Simulation summary

| crystal | symmetry | method | calculated bandgap energy [eV] |
|---|---|---|---|
| Ca2YW2O12As | I41/a | HSE06 | 5.5 |